Simulation summary

crystal, system, functional, remark, E_seg relative to a substitutional site in bulk RhAl (negative if bound) [eV]
Sn_Rh at the Σ3 (112)[1-10] STGB in CsCl-type RhAl, "solute swapped for a Rh atom 1.4 Å from the plane of the boundary, one per 0.87 nm² of boundary area", DFT-r2SCAN, not checked against measurements, -1.78